hydroxylated (101) surface of α-cristobalite SiO$_{2}$ with 4.9 single silanol groups nm⁻², etch step (*CH2)2(*O)SiF + HF(g) → (*CH2)(*O)SiF2 + *CH3 (HF breaking the Si-C back bond; CH2 in place of two of the site's O neighbours), simulation cell with a 1.63 nm² cross-section parallel to the surface by r²SCAN+rVV10 → product-state length of the new Si-F bond 1.58 Å, product-state length of the new C-H bond 1.08 Å